HSE06 hybrid DFT run on cubic Mg₆SnO₈ in Fm3̄m, Mg-site Cu, 1 out of 24 finished: unit-cell parameter a = 8.535 angstrom, average distance from the impurity site to the 6 nearest atoms = 2.142 angstrom, lattice volume change on a per-atom basis = 0.075 %
r2SCAN meta-GGA run on tetragonal HgSnAs₂ in I4̄2d, Sn-site Ge, 1 out of 8 finished: unit-cell parameter a = 6.139 angstrom, c-axis lattice parameter = 11.95 angstrom, average distance from the impurity site to the 4 nearest atoms = 2.476 angstrom, lattice volume change on a per-atom basis = -1.400 %
r2SCAN meta-GGA run on chalcopyrite CdSnP2 in I-42d, Te substituting for Cd, 1 in 8 finished: unit-cell parameter a = 5.960 angstrom, c-axis lattice parameter = 11.64 angstrom, average distance from the impurity site to the 4 nearest atoms = 2.928 angstrom, lattice volume change on a per-atom basis = 1.167 %
r2SCAN meta-GGA run on akimotoite (magnesium metasilicate) in R3̄, Si-site Re, 1 out of 8 finished: unit-cell parameter a = 4.802 angstrom, c-axis lattice parameter = 13.60 angstrom, average distance from the impurity site to the 6 nearest atoms = 1.998 angstrom, lattice volume change on a per-atom basis = 3.359 %